Calculations on MoMnC (P21/c) with r²SCAN yield a magnetic moment per atom of 0.00 Bohr magnetons per atom.
Calculations on rutile PtO2 (P42/mnm) with r²SCAN yield a magnetic moment per atom of 0.00 Bohr magnetons per atom.
With r²SCAN+U, we obtain for FeSi2O6 (C2/c) a magnetic moment per atom of 0.00 Bohr magnetons per atom.
With r²SCAN, we obtain for the strontium rhodium selenide SrRh2Se4 (Pnma) a magnetic moment per atom of 0.00 Bohr magnetons per atom.
Calculations on TiSeF8 (Pna21) with r²SCAN+rVV10 yield a magnetic moment per atom of 0.00 Bohr magnetons per atom.
With r²SCAN, we obtain for Ba2PtSiO6 (P21/c) a magnetic moment per atom of 0.00 Bohr magnetons per atom.
Calculations on the calcium cobalt palladium silicide Ca6CoPd8Si3 (C2/m) with PBEsol yield a magnetic moment per atom of 0.00 Bohr magnetons per atom.
Calculations on AlGeBi (Pm) with r²SCAN+rVV10 yield a magnetic moment per atom of 0.00 Bohr magnetons per atom.
Calculations on galena (PbS) (Fm-3m) with r²SCAN+rVV10 yield a magnetic moment per atom of 0.00 Bohr magnetons per atom.
Calculations on Ca2RhO5 (Pnma) with r²SCAN yield a magnetic moment per atom of 0.00 Bohr magnetons per atom.
With PBEsol, we obtain for the molybdenum manganese germanide MoMnGe (Pnma) a magnetic moment per atom of 0.00 Bohr magnetons per atom.
Calculations on the calcium aluminum fluoride Ca3Al2F12 (Ia-3d) with r²SCAN yield a magnetic moment per atom of 0.00 Bohr magnetons per atom.
With r²SCAN, we obtain for Y3HfPt4SnBi3 (P-43m) a magnetic moment per atom of 0.00 Bohr magnetons per atom.
Calculations on Ba2OsO3N (Cmcm) with r²SCAN yield a magnetic moment per atom of 0.00 Bohr magnetons per atom.
With r²SCAN, we obtain for Tl7InO12 (R-3) a magnetic moment per atom of 0.00 Bohr magnetons per atom.
Calculations on Ca2PbSnTeSe3 (Pmmm) with r²SCAN+rVV10 yield a magnetic moment per atom of 0.00 Bohr magnetons per atom.
Calculations on Ge2S4F (C2) with r²SCAN+rVV10 yield a magnetic moment per atom of 0.00 Bohr magnetons per atom.
With r²SCAN, we obtain for the calcium gold gallium oxide CaAuGaO4 (P21/c) a magnetic moment per atom of 0.00 Bohr magnetons per atom.
Calculations on Ca3GeS5 (Cmc21) with r²SCAN yield a magnetic moment per atom of 0.00 Bohr magnetons per atom.
Calculations on La4Y4Sc7AlO24 (P1) with r²SCAN yield a magnetic moment per atom of 0.00 Bohr magnetons per atom.
Calculations on CaBi2TeSe3 (R3m) with r²SCAN+rVV10 yield a magnetic moment per atom of 0.00 Bohr magnetons per atom.
Calculations on the zinc aluminum oxide Zn2Al2O5 (P-4m2) with r²SCAN yield a magnetic moment per atom of 0.00 Bohr magnetons per atom.
Calculations on Zr6RuO (P-1) with r²SCAN yield a magnetic moment per atom of 0.00 Bohr magnetons per atom.
With r²SCAN, we obtain for PtGe2 (Pnnm) a magnetic moment per atom of 0.00 Bohr magnetons per atom.